According to SCAN0, a neutral silicon monovacancy in SnGe$_2$SiO$_8$ in P2/m, #10 (48-atom host supercell) (remark: doubtful) has a computed largest energy gap near the Fermi level of 3.290 eV.